{"compound": "Cl-for-O substitution in amorphous In-Zn oxide with 5 In to every 1 Zn", "system": "mean over sites, EF = Ec, versus ½Cl2 and ½O2", "method": "DD-PBE0", "remark": "a learned potential made the glass; not checked against measurements; some sites trap no further electrons", "formation energy in charge state +1 [eV]": 0.99}
{"compound": "wurtzite gallium mononitride", "space_group": "P63mc", "system": "phosphorus-phosphorus pair (P_{N}–P_{N}), charge +2, Cs symmetry, local vibrational mode: the 3rd highest of 4, in a phonon gap", "method": "r2SCAN", "remark": "its lab check passed, but had no case like this", "harmonic frequency [cm⁻¹]": 444}
{"compound": "2H-MoS2 (P63/mmc) with P on 1.56% of the S sites (5.8×10²⁰ cm⁻³)", "system": "bulk layered crystal, periodic array of neutral dopants, at the undoped r2SCAN+rVV10 lattice, no spin-orbit coupling", "method": "HSE06 on r2SCAN+rVV10 geometries", "remark": "not checked against measurements", "EV − EF (undoped host with the same number of holes in jellium) [eV]": 0.356}
{"compound": "(101) face of alpha-cristobalite SiO2 carrying 4.9 hydroxyls per square nanometre as single silanols", "system": "I atom (in a molecule with no bond to the surface; bonded to 5 F) of intact adsorbed IF5, adsorption density 0.61 nm⁻²", "method": "r2SCAN ΔSCF on r2SCAN+rVV10 geometries", "remark": "not checked against measurements", "I 3d5/2 CLS relative to I coordinated to 5 F in an isolated IF5 molecule [eV]": -1.09, "initial-state contribution to the iodine 3d5/2 chemical shift from iodine with 5 bonded fluorine neighbours in IF5 vapour [eV]": -0.25, "final-state effect on the I 3d5/2 core-electron binding energy shift from I bonded to 5 F in gaseous IF5 [eV]": -0.84}
{"compound": "Si-Br hydrolysis (aq., HF-assisted, SiH(SiH3)2-Br cluster for post-halogen-etch Si)", "system": "associative pathway, 3 additional explicit waters, etchant concentration 1 mol/L", "method": "B3LYP-D4/C-PCM", "remark": "this method missed its lab check; counts from a minimum that may not be reached; rough, as its top isn't a saddle", "Gibbs free energy increase at 25 °C between the two points that define the ωB97M-V barrier [kJ mol⁻¹]": 25.4}
{"compound": "SiH3 on Si/Ru(10-15) at an Si precoverage of 5.9 atoms/nm²", "system": "supercell area of 1.35 nm²", "method": "r2SCAN+rVV10//rev-vdW-DF2", "remark": "the same calculation in rev-vdW-DF2 missed its lab check on clean surfaces; an adsorbed state may be short-lived", "ΔE_ads relative to the clean surface (positive = weaker adsorption) [eV]": 0.00}
{"compound": "amorphous Ga-Zn mixed oxide with a molar Ga-to-Zn ratio of 2:1", "system": "Zn atom (bonded to 4 O; 3.91 Å from the defect) at interstitial H (charge +1; as a hydroxyl; nearest metals Zn at 2.4 Å, Ga at 2.4 Å, Ga at 2.6 Å, Zn at 2.6 Å and Ga at 2.8 Å)", "method": "HSE06 on r2SCAN geometries", "remark": "such values missed their lab check; a learned potential made the glass; includes a lasting rearrangement of the glass", "C_Q (e²qQ/h) of ⁶⁷Zn [MHz]": 25.4}
{"compound": "Cl2 on the clean rutile SnO2(110) surface", "system": "coverage 0.78 per nm², reacted: split into Cl (on O) and Cl (on Sn), 1 Cl-Cl bond opened", "method": "ωB97M-V//r2SCAN+rVV10", "remark": "not checked against measurements; depends on the slab's thickness; other products may be lower", "reactive adsorption energy E_ads vs. gas-phase adsorbate (more negative = stronger binding) [eV]": -1.51}
{"compound": "β-phase Si3N4(0001), clean and reconstructed", "system": "one impact of a neutral 5 eV Cl atom, perpendicular impact, aimed 1.78 Å laterally from a N atom lying 0.8 Å beneath the top and 0.46 Å from a Si atom 1.9 Å beneath the top, 0 K slab", "method": "r2SCAN+rVV10 on r2SCAN geometries", "remark": "not checked against measurements; one trajectory, not a mean", "residual energy change of the relaxed slab with the Cl and everything it emitted, at rest, versus the pristine slab and the isolated projectile [eV]": -3.42}
{"compound": "reaction Ir(C2H4)2(acac)* → Ir(C2H4)2* + acac* on Ir(211) precovered with 4.4 Al per nm²", "system": "1.82 nm² cell, acac: acetylacetonate", "method": "rev-vdW-DF2", "remark": "this method missed its lab check on clean surfaces' barriers; the barrier may be far too high, as the path may not begin at the reactant's lowest pose; no saddle was found on the path; the clean surface's value is doubtful", "highest energy along the proposed pathway minus the clean-surface value, both relative to the gas phase [eV]": 0.07}
{"compound": "hydroxylated monoclinic HfO2(-111) (2.3 terminal and 2.3 bridging OH per nm²) with 0.8 HCl per nm² added", "system": "recoil ejection of HfCl from the surface, HfCl launched as a whole along the outward normal, its Hf having 6 bonds to surface O and lying 2.41 Å below the outermost atom, 1.31 nm² surface cell, T = 0 K", "method": "r2SCAN", "mean length of its Hf–O bonds with the surface prior to the kick [Å]": 2.16, "pre-kick Hf-Cl bond length in the group [Å]": 2.49, "net Bader charge on the group before the kick [e]": 1.93, "net atomic charge from Bader analysis of the Hf atom about to be kicked [e]": 2.64, "avg. Bader charge (bonded O neighbors, pre-kick) [e]": -1.31}
{"compound": "NiCl2(10-14) carrying one additional NiCl2 formula unit", "system": "reaction Ni(en)* + 2 Cl* → NiCl2(en)(g) (en = ethylenediamine) at the added Ni atom (originally bonded to 4 Cl), 1.44 nm² supercell", "method": "RPBE//r2SCAN+rVV10", "remark": "not checked against measurements", "energy required for desorption of the etch product [eV]": 0.41}
{"compound": "intermediate in the aqueous cleavage of the Si-H bond of Si(OH)3-H by water (helped by H3PO4)", "system": "3 further explicit waters, etchant at 1 mol/L, associative path; at this point: adduct", "method": "ωB97M-V/SMD//B3LYP-D4", "Wiberg bond order between the central Si and the leaving H": 0.84, "intrinsic atomic orbital (IAO) charge on the Si center [e]": 1.63, "q_IAO(leaving H) [e]": -0.21}
{"compound": "AlN (0001) face with adsorbed fluorine (F/top-layer Al atomic ratio = 0.75)", "system": "surface F atom (bonded to Al, and to Mo of the adsorbate; 0.1 Å below the adsorbate-free surface's top heavy atom) beside intact adsorbed MoO2Cl2, adsorption density 1.00 nm⁻²", "method": "HSE06 ΔSCF on r2SCAN+rVV10 geometries", "remark": "its lab check passed, but had no case like this; the slab has an unscreened polarization field; the slab's own field lowers the top's lines by roughly 0.55 eV against the substrate's; a bond of the surface opens", "F 1s binding energy (referenced to the vacuum level of the adsorbate-free surface, calibrated to one measured line) [eV]": 691.76}
{"compound": "O/InP(110) with 12.2 O atoms nm⁻² adsorbed on the originally clean surface", "system": "removal of one surface atom as InO(g), 1.47 nm² supercell", "method": "RPBE//r2SCAN+rVV10", "remark": "not checked against measurements; a rebuilt layer, which a real surface needn't reach; an upper bound", "minimum removal energy over the sites sampled, any ligands coming from the surface [eV]": 4.25}
{"compound": "Cu deposited on Cu(111) by thermal ALD, [Cu(iPr-amd)]2 dose followed by NH3 dose", "system": "doses: 10 Pa for 2 s then 100 Pa for 10 s, with 5 s purges, iPr-amd: N,N'-diisopropylacetamidinate", "method": "a mean-field microkinetic model on rev-vdW-DF2 (worse than guessing on published processes)", "remark": "this model missed its lab check; the precursor already loosens a ligand as it lands; the model has no sink for the precursor's carbon, so any that stays limits growth; unlimited, CVD-like growth from an endless supply of gas, with solid C favoured", "net growth per cycle (GPC) of Cu at 400 °C [atoms/nm²]": 21000}
{"compound": "interstitial Si near the interface of HfO2/SiO2 on Si(001)", "system": "2.6 Å into the amorphous SiO2 from interface 1, the upper (001) face of Si against SiO2, bonded to 2 O at charge +2, bonded to 1 O + 2 Si at charge -2", "method": "HISS", "remark": "one site in one model; one charge is only metastable; includes a wider rearrangement of the stack; the defect moves or rebonds away from this site; the same calculation in HSE06 missed its lab check", "E(+1/0) − EV, with EV of Si [eV]": -0.28}
{"compound": "ZrB2", "space_group": "P6/mmm", "system": "Ge migration by the vacancy mechanism, on Zr's site, paired with a vacancy of Zr, rich limits set by the pure elements or spontaneous vacancies, ignoring other compounds", "method": "RPBE on r2SCAN geometries", "remark": "the same calculation in r2SCAN missed its lab check; may not be converged with the cell's size; diffusion in real samples may be far faster", "diffusion activation energy at the equilibrium vacancy concentration under Zr-rich conditions [eV]": 8.74, "diffusion activation energy at the equilibrium vacancy concentration under B-rich conditions [eV]": 5.75}
{"compound": "amorphous InGaZnO_x (In/Ga/Zn molar ratio 5/1/6)", "system": "metal with a share of the trapped electrons at an O vacancy holding one H (charge -1; with two electrons trapped on metals)", "method": "r2SCAN", "remark": "such values missed their lab check, which had only other elements; a learned potential made the glass; most sites may ionize in a larger cell; some sites aren't minima in HSE06; some sites include a lasting rearrangement of the glass; most sites are probably less stable than at charge +1", "mean absolute ¹¹⁵In NQCC (C_Q) for the 11 sites with 4 O in the first coordination shell [MHz]": 235}
{"compound": "α-quartz germanium oxide", "system": "yttrium-fluorine pair (Y_{Ge}–F_{O}), charge +1, spin 1/2, about C1 symmetry, nucleus: Y with 5 O at 2.00 to 2.76 Å and 1 F at 2.19 Å, part of the defect, 2.63 Å from the atom with the most spin", "method": "DD-PBE0 on HSE06 geometries", "remark": "the isotropic part lacks core polarization", "⁸⁹Y isotropic hyperfine coupling constant [MHz]": 2.83, "⁸⁹Y dipolar hyperfine coupling constant T (A∥ = A_iso + 2T) [MHz]": 0.04}
{"compound": "C-doped BAs (F-43m, 6.25% of B sites substituted, 2.3×10²¹ cm⁻³)", "system": "neutral dopants in a periodic supercell, undoped r2SCAN lattice parameters, without SOC", "method": "r2SCAN", "remark": "the same calculation in HSE06 missed its lab check; the band is ill-defined at some k-points; the Fermi level is uncertain", "EF − EV [eV]": 1.691}
{"compound": "sinoite (disilicon dinitride oxide)", "system": "substitutional titanium on the silicon site, net magnetization 1 μB (q = -1), 2 μB (q = -2)", "method": "DD-r2SCAN", "remark": "one charge is never the lowest (negative U)", "mass-weighted lattice relaxation ΔQ between the -1 and -2 charge states [amu^½ Å]": 1.68, "maximum atomic displacement between charge states -1 and -2 [Å]": 0.24}
{"compound": "O interstitial in amorphous InGaZnO4 (cooling rate 270 K/ps)", "system": "charge -2, as an oxide ion, with O bonded to Ga at 2.03 Å, Zn at 2.04 Å, In at 2.12 Å, In at 2.14 Å", "method": "r2SCAN", "remark": "a learned potential made the glass", "highest local vibrational mode frequency of the defect (harmonic, frozen host) [cm⁻¹]": 567, "atoms-in-molecules (AIM) charge on that oxygen atom [e]": -1.30}
{"compound": "vapor-phase reaction of Ni(CH2CHCH2)2 with SiH3N(CH3)2 to form Ni(CH2CHCH2)(N(CH3)2) and SiH3CH2CHCH2", "method": "ωB97M-V//ωB97X-D3(BJ) (ωB97X-V for some structures)", "Eckart-barrier tunneling enhancement factor at the highest saddle point at 100 °C": 1, "Eckart-barrier tunneling enhancement factor at the highest saddle point at 200 °C": 1, "Eckart-barrier tunneling enhancement factor at the highest saddle point at 300 °C": 1, "Eckart-barrier tunneling enhancement factor at the highest saddle point at 400 °C": 1}
{"compound": "platinum", "space_group": "Fm-3m", "system": "diffusion of interstitial phosphorus", "method": "PBEsol on rescaled r2SCAN geometries", "remark": "not checked against measurements; run without spin, though r2SCAN would give the crystal moments; the small cell strains the saddle, raising its energy", "classical energy barrier to three-dimensional migration (no ZPE) [eV]": 1.15, "ZPE-corrected 3D migration barrier (ZPE from r2SCAN) [eV]": 1.13}
{"compound": "zinc-blende gallium(III) antimonide", "space_group": "F-43m", "system": "vacancy-zinc pair (Va_{Sb}–Zn_{Ga}), ground-state structure at each charge state q", "method": "HSE06", "remark": "not checked against measurements", "Fermi level above EV at which the stable charge state changes between +2 and 0, for a hydrostatic volume change of +1.5% [eV]": 0.207, "(+2/0) transition level above the valence band maximum under +2% biaxial (001) in-plane strain, for the lowest-energy orientation [eV]": 0.091, "CTL (+2/0) from the valence band edge at +1% strain, [110] uniaxial loading, most favourable orientation [eV]": 0.103}
{"compound": "hawleyite (cadmium(II) sulfide)", "system": "substitutional rhenium on the cadmium site", "method": "DD-RSH-CAM", "highest thermodynamically stable charge state [e]": 3, "minimum stable charge q_min [e]": 0.00}
{"compound": "reaction 9 Cu(P(CH3)3)(acac)(g) + 9 [Al(CH3)2Cl]2(g) → Cu9Al4(s) + 9 Al(acac)Cl2(g) + 5 Al(CH3)3(g) + 9 P(CH3)3(g) + 21 CH3(g)", "system": "acac: acetylacetonate", "method": "RPBE//rev-vdW-DF2", "remark": "this method missed its lab check, putting depositions too far uphill", "ΔE_elec of reaction [eV]": 24.16, "Gibbs free energy of reaction at 200 °C and 1 bar partial pressure of each gas [eV]": 4.35, "Gibbs free energy of reaction at 300 °C and 1 bar partial pressure of each gas [eV]": 0.80, "Gibbs free energy of reaction at 400 °C and 1 bar partial pressure of each gas [eV]": -2.70}
{"compound": "Si3Ge (space group P-4m2) in which Ga replaces 0.521% of the Si atoms (1.9×10²⁰ cm⁻³)", "system": "ordered alloy, neutral dopant supercell, mm2 site bonded to 2 Si and 2 Ge, cell not relaxed after doping (undoped r2SCAN lattice), no spin-orbit", "method": "LAK on r2SCAN geometries", "remark": "not checked against measurements; another form is close in energy, and other methods may prefer it", "depth of the Fermi level below the VBM [eV]": 0.100, "CBM position above EF [eV]": 0.990}
{"compound": "near-interfacial oxygen vacancy in the SiO2/Ge(001) system", "system": "d = 0.4 Å into Ge from interface 2, 2 bonded Ge neighbours", "method": "HSE06", "remark": "one site in one model", "spin-only total magnetic moment of the supercell, charge state -1 [μ_B]": 1, "d(Ge–Ge), shortest across the vacancy in the -1 charge state [Å]": 3.76, "Hirshfeld spin moment of the Ge atom carrying the most spin, charge state -1 [μ_B]": 0.43}
{"compound": "amorphous In-Ga mixed oxide with a molar In-to-Ga ratio of 2:1", "system": "O atom (neighbours Ga at 1.87 Å (which has 4 O), In at 2.10 Å (6 O), In at 2.13 Å (6 O)), defect-free melt-quenched model 5, after rearrangement to a lower-energy configuration, 1 eV broadening, energies calibrated against the measured peak of ZnO", "method": "r2SCAN with a full core hole", "remark": "not checked against measurements; a learned potential made the glass", "peak absorption cross section at the oxygen K edge (1st peak out of 4) [Mb]": 0.97, "cross section at the 2nd of 4 maxima in the O K-edge NEXAFS [Mb]": 0.89, "O K-edge absorption cross section at the 3rd of 4 peaks [Mb]": 0.90, "O K-edge absorption cross section at the 4th of 4 peaks [Mb]": 0.58}
{"compound": "diamond cubic elemental silicon", "system": "platinum-gallium pair (Pt_{Si}–Ga_{Si}), charge 0, spin 1/2, about Cs symmetry, nucleus: Si with 4 Si at 2.35 to 2.36 Å, 5.88 Å from the atom with the most spin, mean of 2 alike", "method": "PBEsol on HSE06 geometries", "remark": "the isotropic part lacks core polarization", "A_iso(²⁹Si) [MHz]": -21.9, "A_dip(²⁹Si) (A∥ = A_iso + 2A_dip) [MHz]": -3.68}